DFT results

compound & space group & method & result \\
\hline
AuSb$_2$As$_2$ & C2/m, No. 12 & r²SCAN+rVV10 & nearest neighbours (Au–As) 2.61 Å; nearest neighbours (Sb–As) 2.70 Å \\
Ta$_2$IrTe$_6$ & C2/m, No. 12 & r²SCAN+rVV10 & elastic constant (C46) 3.9 GPa \\